Calculations on a pair of neutral Y and Lu atoms in vacuum (lowest-energy electronic solution found, vs. two non-interacting atoms) with scalar-relativistic ωB97M-V (remark: not checked against measurements) yield an interaction energy (2.4 Å apart) of 0.255 eV and an interaction energy (2.6 Å apart) of -0.364 eV.